DFT results

| Formula | Case | Theory | Remark | Result |
|---|---|---|---|---|
| Pd(100) slab with a single I-for-Pd substitution at 1.9 Å depth | - | r2SCAN+rVV10 on rescaled rev-vdW-DF2 geometries | the same calculation in rev-vdW-DF2 missed its lab check on pure metals | I-for-Pd substitutional energy with μ(I) = E(HI, gas) − ½E(H₂, gas) and μ(Pd) = E(solid Pd) per atom 0.11 eV; segregation energy relative to the equivalent site 3.9 Å below the surface (negative if this site is favored) -0.18 eV |
| Ru(101̄0) slab with a single C-for-Ru substitution at 4.6 Å depth | C relaxes off the site | RPBE on rescaled rev-vdW-DF2 geometries | the same calculation in rev-vdW-DF2 missed its lab check on pure metals | E_sub (C from CH₄(g) − 2 H₂(g), Ru to Ru(s)) 4.68 eV |
| C in place of one Pt atom 1.0 Å below the Si-terminated PtSi(011) surface | axes b < a < c, C relaxes off the site | r2SCAN+rVV10 on rescaled rev-vdW-DF2 geometries | the same calculation in rev-vdW-DF2 missed its lab check on pure metals | E_sub (C from CH₄(g) − 2 H₂(g), Pt to Pt(s)) 4.24 eV; segregation energy relative to the equivalent site 4.0 Å below the surface (negative if this site is favored) 0.08 eV |
| single F-for-Sc substitution 4.9 Å under the mixed Al–Sc termination of Al₃Sc(111) | F relaxes off the site | rev-vdW-DF2 | this method missed its lab check on pure metals | F-for-Sc substitutional energy with μ(F) = E(HF, gas) − ½E(H₂, gas) and μ(Sc) = E(solid Sc) per atom 2.27 eV |
| N substituting for one Al atom at a depth of 2.1 Å in Al/Ni-terminated NiAl(110) | N relaxes off the site | BEEF-vdW on rescaled rev-vdW-DF2 geometries | the same calculation in rev-vdW-DF2 missed its lab check on pure metals; metastable, as the impurity lies lower away from the site | E_form(N_Al) with respect to NH₃(g) − 3/2 H₂(g) and solid Al 3.96 eV; segregation energy relative to the equivalent site 4.2 Å below the surface (negative if this site is favored) -0.48 eV |
| Al substituting for one Si atom at a depth of 0.7 Å in Si/Ti-terminated TiSi(210) | axes b < c < a | rev-vdW-DF2 | this method missed its lab check on pure metals | substitution energy of Al for Si relative to bulk Al and bulk Si 1.02 eV; segregation energy relative to the equivalent site 5.0 Å below the surface (negative if this site is favored) 0.09 eV |
| B in place of one Si atom 4.5 Å below the Mo/Si-terminated tetragonal MoSi2(110) surface | - | r2SCAN+rVV10 on rescaled rev-vdW-DF2 geometries | the same calculation in rev-vdW-DF2 missed its lab check on pure metals | E_form(B_Si) with respect to BH₃(g) − 3/2 H₂(g) and solid Si 0.77 eV |
| Cu substituting for one Ni atom at a depth of 0.1 Å in Ni/Si-terminated NiSi(010) | axes b < a < c | RPBE on rescaled rev-vdW-DF2 geometries | the same calculation in rev-vdW-DF2 missed its lab check on pure metals | reaction energy for substituting Cu for Ni, consuming solid Cu and forming ferromagnetic solid Ni 0.59 eV; segregation energy relative to the equivalent site 5.0 Å below the surface (negative if this site is favored) -0.67 eV |